Computed values

| Compound | Case | Theory | Remark | log10 of the net rate per site in s⁻¹ at 150 °C, ignoring competing reactions | log10 of the net rate per site in s⁻¹ at 250 °C, ignoring competing reactions | log10 of the net rate per site in s⁻¹ at 350 °C, ignoring competing reactions |
|---|---|---|---|---|---|---|
| amorphous SiO2 with 4.1 OH/nm² | reaction [C2H2O2]H* + RuO4 → [C2H2O2]ORuO2(OH)* at a full inhibitor layer of acetic acid (bound by AcOH + OH* → C2H3O2* + H2O; 3.4 per nm²), 1.45 nm² cell, gas at 10 Pa | transition-state theory on r2SCAN+rVV10 | not checked against measurements; one patch of a glass that a learned potential made; the slab has a lower form; with estimated vibrations | -9.0 | -7.3 | -6.2 |